Simulation summary

hybrid DFT (HSE06) predicts that NbRhPtPd [P4mm] (on the lattice of CrRhPtPd) has a DOS near E_F (about ±0.4 eV) of 0.542 states/eV per atom. DFT-PBEsol gives CuNi₃Fe₂ [P4/mmm, #123] (-1.5% biaxial strain in the (110) plane) a cell parameter a of 2.487 Å, a c lattice constant of 10.35 Å, a density ρ of 9.126 g/cm³, an average distance from each atom to its closest neighbor of 2.431 Å, a shortest Ni nearest-neighbour distance of 2.421 Å and a maximum first-shell Ni–neighbour separation r_max of 2.499 Å. PET-OMAD-S (machine-learned potential) predicts that Mo₂WSi₂C₅ [R3m, #160] has a formation energy per atom of 0.31 eV per atom. DFT-PBEsol predicts that Fe2Ru9Cu [P4/mmm] has an atomic volume of 12.7 Å³ per atom.